With SG4, we obtain for silver arsenate (#218) (P = 4 GPa) a density of electronic states g(E) within roughly 0.4 eV on either side of the Fermi level of 0.311 states/eV per atom.